Simulation summary

* GaAlAg₂S₄ (P222₁), 2:2 superlattice: GGA-PBEsol effective mass of electrons 0.18 m_e
* CuHg2GaS4 (I-42m): r2SCAN meta-GGA (remark: doubtful: the gap is so narrow that the bands may be inverted) effective mass of electrons 0.05 m_e
* SiGeS₂Se₂ (C2/m), 1:1 superlattice: r2SCAN+D3(BJ) effective mass of electrons 0.81 m_e
* Rb2Cu2SSe (Amm2): r2SCAN meta-GGA effective mass of electrons 0.39 m_e
* ZnCdC2N4 (R-3m), 1 + 1 superlattice: GGA-PBEsol effective mass of electrons 0.69 m_e
* MgPbP2 (I-42d): GGA-PBEsol effective mass of electrons 0.06 m_e
* Ga₄P₂AsSb (I4̄): r2SCAN meta-GGA effective mass of electrons 0.10 m_e
* Ga₂Se₂Te (I4₁md): BEEF-vdW (remark: doubtful) effective mass of electrons 0.41 m_e
* MgSr₂H₆ (P3̄m1): GGA-PBEsol (remark: doubtful) effective mass of electrons 0.40 m_e
* SrBaCs₂Sb₂ (Pmma), 2:2 superlattice: mBEEF effective mass of electrons 0.31 m_e
* Cs2CaMgSb2 (P-4m2): TASK effective mass of electrons 0.37 m_e
* CsRbMgCdSb2 (Pmm2), 1 + 1 superlattice: EV93 effective mass of electrons 0.21 m_e
* CuFeSr₂O₄ (C2/m), 2:2 superlattice: r2SCAN+rVV10 (remark: not the ground state) effective mass of electrons 3.81 m_e
* YInO3 (P63/mmc): TASK effective mass of electrons 0.40 m_e
* CaPb2Te3 (Immm): GGA-PBEsol effective mass of electrons 0.15 m_e
* scheelite-type calcium molybdate: r2SCAN meta-GGA effective mass of electrons 2.73 m_e
* Mg₂SrBaO₈ (C2), 1:1 superlattice: DFT-LDA effective mass of electrons 1.48 m_e
* AgCuP₂N₄ (P222₁), 2:2 superlattice: TASK effective mass of electrons 0.46 m_e
* TaCdZnN₃ (Cm), 1:1 superlattice: DFT-LDA effective mass of electrons 0.60 m_e
* Zn4TeSSe2 (P2221), 2 + 2 superlattice: r2SCAN meta-GGA effective mass of electrons 0.14 m_e
* MoCa₂SeO₈ (P2/c), 2:2 superlattice: GGA-PBEsol effective mass of electrons 3.25 m_e
* CuCNSe (P6₃mc): GGA-PBEsol effective mass of electrons 0.47 m_e
* Zn₅CdSe₃S₃ (R3), 1:1 superlattice: LDA (VWN) effective mass of electrons 0.11 m_e
* Sn₄Pb₂S₄TeSe (Cm), 1:1 superlattice: r2SCAN meta-GGA effective mass of electrons 0.33 m_e